Simulation summary

## OsRb2O2F4 in C2/m, neutral vacant Rb site, cell size N_atoms = 36
r2SCAN0 results
theoretical gap between filled and empty levels: 0.244 eV
net spin moment of the cell: 1 μB
largest spin moment on one atom: 0.236 μB

## InZnCoZr in F-43m
r2SCAN meta-GGA results
lattice constant a: 6.367 Å

## BiCu3O4 in Pm-3n, neutral H interstitial, supercell size: 32 atoms, reference: pure elements
DFT (PBEsol) results
formation energy: 0.17 eV

## W4Ti2CN5 in P3m1
HSE12s results
density of states within about 0.4 eV of the Fermi level: 0.338 states/eV per atom

## Li2TlAsS4 in I-42m
HSE06 hybrid DFT results
mean electron effective mass: 0.79 electron masses

## MoYN3 in C2/c
DFT (PBEsol) results
volume: 14.4 Å³ per atom

## Ca2Ir2Ni in Immm
DFT-LDA results
volume: 18.6 Å³ per atom

## ilmenite-type ZnTiO3 in R-3, V substituting for Zn, 25% V
DFT-LDA results
theoretical widest gap near the Fermi level: 2.466 eV
theoretical gap between filled and empty levels: 0.421 eV
experiment: undoped ZnTiO3 (R-3): band gap = 3.1 eV

## SnAgNi2 (1 0 0) surface in Ama2, film thickness 6.6 Å
DFT (PBEsol) results
work function: 4.65 eV

## V2TiHfN4 (11-20) surface in R3m, film thickness 7.5 Å
DFT (PBEsol) results
surface energy: 2.46 J/m²

## Ni8N (1 1 1) surface in Fm-3m, film thickness 4.1 Å
DFT (PBEsol) results
remark: doubtful
net magnetic moment: 0.32 μB per atom

## ScCaSe2 (1 0 0) surface in P4/nmm, film thickness 4.0 Å
vdW-DF-cx results
density of states within about 0.2 eV of the Fermi level: 0.591 states/eV per atom